Task: estimate the r²SCAN+rVV10 result for Pb3CsBr7 in C2/m, no. 12.
Answer: Cs 5p orbital occupancy per atom 6.0, Cs 5p-band center vs. VBM (occupied states) -6.92 eV, Pb 6s orbital occupancy per atom 2.0, Pb 6s-band center vs. VBM (occupied states) -6.48 eV, Pb 6p orbital occupancy per atom 1.4 and Br 4p orbital occupancy per atom 5.4

Task: estimate the DFT (r2SCAN) result for half-Heusler FeVSb.
Answer: V 3d orbital occupancy per atom 3.9, centroid of the occupied V 3d PDOS (EF = 0) -2.02 eV, Fe 3d orbital occupancy per atom 7.0, centroid of the occupied Fe 3d PDOS (EF = 0) -2.30 eV, Sb 5s orbital occupancy per atom 1.5 and centroid of the occupied Sb 5s PDOS (EF = 0) -10.51 eV

Task: estimate the DFT (r2SCAN) result for Pd8P2Te in C2/m, no. 12.
Answer: Te 5p orbital occupancy per atom 4.0 and centroid of the occupied Te 5p PDOS (EF = 0) -4.84 eV

Task: estimate the r²SCAN+rVV10 result for SnBi3 in Pmmn.
Answer: Bi 6p orbital occupancy per atom 3.1 and centroid of the occupied Bi 6p PDOS (EF = 0) -2.52 eV

Task: estimate the DFT (r2SCAN) result for Al11Mg18 in Cm, no. 8.
Answer: Al 3p orbital occupancy per atom 3.1 and centroid of the occupied Al 3p PDOS (EF = 0) -3.14 eV

Task: estimate the DFT (r2SCAN) result for ordered Hf0.5Zr0.5P in P6_3mc, no. 186.
Answer: Hf 5d orbital occupancy per atom 3.1, Zr 4d orbital occupancy per atom 3.1, centroid of the occupied Zr 4d PDOS (EF = 0) -3.29 eV, P 3p orbital occupancy per atom 3.8 and centroid of the occupied P 3p PDOS (EF = 0) -4.04 eV

Task: estimate the DFT (r2SCAN) result for Al7Ni2Sr3 in R-3m, no. 166.
Answer: Ni 3d orbital occupancy per atom 9.0, centroid of the occupied Ni 3d PDOS (EF = 0) -1.88 eV, Al 3p orbital occupancy per atom 2.5 and centroid of the occupied Al 3p PDOS (EF = 0) -2.66 eV

Q: What does DFT (r2SCAN) give for L12 LaTl3 in Pm-3m?
A: The La 5d orbital occupancy per atom is 2.3, the centroid of the occupied La 5d PDOS (EF = 0) is -1.95 eV, the La 4f orbital occupancy per atom is 0.1, the centroid of the occupied La 4f PDOS (EF = 0) is -1.30 eV, the Tl 6s orbital occupancy per atom is 1.4 and the centroid of the occupied Tl 6s PDOS (EF = 0) is -6.11 eV.

Task: estimate the DFT (r2SCAN) result for Pt2PdMg3 in P4/mmm, no. 123.
Answer: Pd 4d orbital occupancy per atom 9.6, centroid of the occupied Pd 4d PDOS (EF = 0) -3.14 eV, Pt 5d orbital occupancy per atom 9.4 and centroid of the occupied Pt 5d PDOS (EF = 0) -3.38 eV

Q: What does DFT (r2SCAN) give for La5Ag2C2 in Pbam?
A: The C 2p orbital occupancy per atom is 3.0 and the centroid of the occupied C 2p PDOS (EF = 0) is -3.60 eV.

Q: What does r²SCAN+rVV10 give for RbNbBr3Cl3 in R3m?
A: The Rb 4p orbital occupancy per atom is 6.0, the Rb 4p-band center vs. VBM (occupied states) is -9.32 eV, the Nb 4d orbital occupancy per atom is 3.5, the Br 4p orbital occupancy per atom is 5.3, the Br 4p-band center vs. VBM (occupied states) is -1.49 eV and the Cl 3p orbital occupancy per atom is 5.4.

Task: estimate the DFT (r2SCAN) result for ZnCo5Hf4 in P4/mmm, no. 123.
Answer: Hf 5d orbital occupancy per atom 3.2, centroid of the occupied Hf 5d PDOS (EF = 0) -2.67 eV, Co 3d orbital occupancy per atom 7.8, centroid of the occupied Co 3d PDOS (EF = 0) -2.40 eV, Zn 3d orbital occupancy per atom 9.9 and centroid of the occupied Zn 3d PDOS (EF = 0) -7.42 eV

Q: What does DFT (r2SCAN) give for Bi2Ni3Se2 in R-3m, no. 166?
A: The Ni 3d orbital occupancy per atom is 8.9, the centroid of the occupied Ni 3d PDOS (EF = 0) is -2.06 eV, the Bi 6s orbital occupancy per atom is 1.9, the centroid of the occupied Bi 6s PDOS (EF = 0) is -11.49 eV, the Bi 6p orbital occupancy per atom is 3.1 and the centroid of the occupied Bi 6p PDOS (EF = 0) is -3.86 eV.

Task: estimate the r²SCAN+rVV10 result for C22H22Ag2N8O6S2 in P-1, no. 2.
Answer: N 2p orbital occupancy per atom 3.6, N 2p-band center vs. VBM (occupied states) -5.50 eV, H 1s orbital occupancy per atom 0.7, H 1s-band center vs. VBM (occupied states) -6.90 eV, S 3p orbital occupancy per atom 1.5 and S 3p-band center vs. VBM (occupied states) -7.03 eV

Q: What does DFT (r2SCAN) give for FeMnCaSi2 in I-4m2, no. 119?
A: The Mn 3d orbital occupancy per atom is 5.8, the centroid of the occupied Mn 3d PDOS (EF = 0) is -2.50 eV, the Fe 3d orbital occupancy per atom is 6.8, the centroid of the occupied Fe 3d PDOS (EF = 0) is -2.36 eV, the Si 3p orbital occupancy per atom is 3.5 and the centroid of the occupied Si 3p PDOS (EF = 0) is -2.98 eV.

Task: estimate the DFT (r2SCAN) result for CoY2La in Cmcm, no. 63.
Answer: La 5d orbital occupancy per atom 2.6, centroid of the occupied La 5d PDOS (EF = 0) -1.53 eV, La 4f orbital occupancy per atom 0.2, centroid of the occupied La 4f PDOS (EF = 0) -1.31 eV, Y 4d orbital occupancy per atom 2.0 and centroid of the occupied Y 4d PDOS (EF = 0) -1.38 eV